{"compound": "α-cristobalite SiO2(101) with 4.9 single Si-OH groups per nm²", "system": "reaction OH* + CF3COOH → O2CCF3* + H2O (surface group's replacement), surface cell area 1.63 nm²", "method": "ωB97M-V//r2SCAN+rVV10", "remark": "not checked against measurements", "adsorption energy before reaction (negative if bound) [eV]": -0.85, "reaction energy (from the separated reactants to the separated products) [eV]": 0.08, "reaction energy (from the separated reactants to the separated products, at the best site found) [eV]": -0.01, "reaction energy (from the separated reactants to the adsorbed products, before desorption) [eV]": -0.45, "desorption energy of the gaseous product [eV]": 0.53}
{"compound": "AlCl3 adsorption on the pristine WC(0001) slab with W termination", "system": "molecular adsorption, coverage 1.14 nm⁻²", "method": "vdW-DF2", "remark": "at best metastable, as a reacted form is lower in r2SCAN+rVV10", "shortest bond from adsorbate Al to surface W [Å]": 2.86}
{"compound": "polar orthorhombic (Pca21) ZrO2 with Lu on 6.25% of the cation sites and Nb on 6.25% of the cation sites", "system": "stress-free, one quasi-random Zr28Lu2Nb2O64 cell, uniform polarization reversal with the polar and spacer layers swapping roles", "method": "PBEsol", "remark": "not checked against measurements", "energy of the reversed state relative to the start, with the dopants left in place [meV per formula unit]": -1.0, "spontaneous polarization (half the charge switched along c) [μC/cm²]": 54.5}
{"compound": "gas-phase dissociation GaMe2(SMe) → GaMe2 + SMe", "method": "r2SCAN-D4//ωB97X-D3(BJ)", "remark": "not checked against measurements", "bond dissociation energy at 0 K [eV]": 3.48}
{"compound": "bare β-Si3N4(0001)", "system": "surface Si atom (bonded to 3 N, and to C of the adsorbate; 0.3 Å below the adsorbate-free surface's top heavy atom; one of 2 alike) beside intact adsorbed pyridine, coverage 0.67 per nm²", "method": "r2SCAN ΔSCF on r2SCAN+rVV10 geometries", "remark": "its lab check passed, but had no case like this; the surface is metastable, as it has a lower form", "core-level Si 2p3/2 binding energy (from the vacuum level of the adsorbate-free surface, calibrated to one measured line) [eV]": 106.83, "core-level Si 2p3/2 binding-energy shift (relative to the substrate's own line) [eV]": 0.02, "initial-state part of the Si 2p3/2 shift (relative to the substrate's own line) [eV]": 0.04, "final-state (screening) part of the Si 2p3/2 shift (relative to the substrate's own line) [eV]": -0.02}
{"compound": "amorphous In-Ga-Zn oxide (In:Ga:Zn = 3:2:1)", "system": "O atom (bonded to 1 In, 2 Ga and 1 Zn; 3.18 Å from the defect) at an O vacancy (charge 0; the missing O was bonded to 2 In and 2 Ga; nearest metals In at 1.9 Å, Ga at 2.2 Å, In at 2.3 Å, Ga at 2.4 Å and In at 2.9 Å)", "method": "r2SCAN", "remark": "not checked against measurements; a learned potential made the glass; with the core hole its sign may differ", "initial-state O 1s binding-energy shift (relative to its element's mean in the defect-free film) [eV]": -0.57, "initial-state O 1s binding-energy shift (relative to the same atom without the defect) [eV]": 0.03}
{"compound": "removal of one hydrogen atom from an isolated C3H6 molecule to leave CH3CHCH", "system": "parent molecule: propene", "method": "ωB97M-V//ωB97X-D3(BJ)", "remark": "not checked against measurements", "bond dissociation energy at 0 K [eV]": 4.74}
{"compound": "reactant complex of the gas-phase reaction Al(CH3CH(CH3)O)(CH3)2 + SiF(OSiH3)3 → Al(CH3)2F + Si(OSiH3)3(OCH(CH3)2)", "system": "singlet; second reactant: a molecular model of a fluoride; surface modeled: silica", "method": "ωB97M-V//ωB97X-D3(BJ)", "remark": "not checked against measurements", "enthalpy at 298 K relative to the separated reactants [kJ/mol]": -121.0}